Computed values

Within PBEsol, the (110) surface of Ba6Bi3O (space group Cmc21) is found to have a surface energy of 0.38 J/m². Within r²SCAN+rVV10, the (112) Ba(O₂)₂ surface (space group C2/c, monoclinic) is found to have a surface energy of 0.47 J/m². Within r2SCAN, the (010) Cu₂ZnSiTeSe₃ surface (space group Cm, monoclinic) is found to have a surface energy of 0.49 J/m². The (0001) surface of Zr5In2C3 (space group R-3m) was studied in r2SCAN, where its surface energy equals 1.70 J/m². Within r2SCAN, the (110) surface of Na6MgBr8 (space group Fm-3m) is found to have a surface energy of 0.26 J/m². the (100) Cu₂MgSiSe₂S₂ surface (space group C2, monoclinic) was studied in r2SCAN, where its surface energy equals 0.37 J/m². the (110) Cu₃TaSe₂S₂ surface (space group Cmm2, orthorhombic) was studied in r2SCAN (remark: may be polar), where its surface energy equals 0.67 J/m². the (110) beta-B₂O₃ surface (space group Cmc2₁, orthorhombic) was studied in r2SCAN, where its surface energy equals 0.63 J/m². Experiment gives B2O3 (phase not stated) a mean surface energy of 0.096 J/m² (solid). the (103) ordered Cd₀.₅Zn₀.₅Te surface (space group I4̄2d, tetragonal) was studied in r²SCAN+rVV10, where its surface energy equals 0.54 J/m². The (101) surface of MgSc4S7 (space group Cm) was studied in r²SCAN+rVV10, where its surface energy equals 0.68 J/m². the (110) RbInTe₂ surface (space group I4/mcm, tetragonal) was studied in r2SCAN (remark: may be polar), where its surface energy equals 0.60 J/m². the (103) YMn₂Ge₂ surface (space group I4/mmm, tetragonal) was studied in r2SCAN, where its surface energy equals 1.01 J/m². A (010)-oriented surface of SrVO₂(PO₄) (space group P2₁/c, monoclinic) was studied in r2SCAN, where its surface energy equals 0.59 J/m². Within r2SCAN, the (001) Ruddlesden-Popper Sr₂IrO₄ surface is found to have a surface energy of 0.68 J/m². Within r2SCAN, the (101̄0) La₆ZnSi₂ surface (space group P6̄2m, hexagonal) is found to have a surface energy of 0.82 J/m². Within r2SCAN, the (010) Sr₂TaN₃ surface (space group C2/c, monoclinic) is found to have a surface energy of 0.76 J/m².